Calculated properties

Task: estimate the DFT-PBEsol result for ScIn2GaN4 (scandium indium gallium nitride) in Cm (at 5 GPa) (remark: doubtful).
Answer: hole mass (harmonic mean over directions) 1.214 m_e